First-principles data

Within r2SCAN, Sr6RhPt in P-31c is found to have an electric field gradient (EFG) Vzz at platinum nuclei of 0.94 ×10²¹ V/m² and an EFG asymmetry parameter η at the Pt site of 0.00.

Within r2SCAN, Na2OsCdH6 in P-3m1 is found to have an electric field gradient (EFG) Vzz at osmium nuclei of 19.9 ×10²¹ V/m² and an EFG asymmetry parameter η at the Os site of 0.00.